DFT results

a-InGaZnO₄ at a low density of 4.75 g/cm³, O atom (bonded to 1 In, 1 Ga and 1 Zn; 2.82 Å from the defect) at an O vacancy (charge 0; the missing O was bonded to 2 In and 1 Ga; nearest metals In at 1.7 Å, Ga at 1.7 Å, In at 1.8 Å, Zn at 3.4 Å and In at 3.8 Å) by HSE06 on r2SCAN geometries (remark: such values missed their lab check; a learned potential made the glass) -> ¹⁷O C_Q 5.36 MHz
α-cristobalite SiO2(101) with 4.9 single silanols per nm², Ta atom (in C6H19N3OTa; bonded to 3 N and O, and to O of the surface) of the adsorbed product of the step O-Ta(NMe2)4* + H2O → O-Ta(NMe2)3(OH)* + HNMe2 (earlier: Ta(NMe2)5 binds at O-H and loses NMe2 as HNMe2), coverage 0.61 per nm² by r2SCAN on r2SCAN+rVV10 geometries (remark: the product may have lower forms) -> ground-state Bader charge of Ta 2.64 e, Bader charge of Ta with the core hole (hole charge included) 2.40 e, ΔN_Bader of the adsorbate (core-hole state minus ground state, overestimates charge transfer) 0.20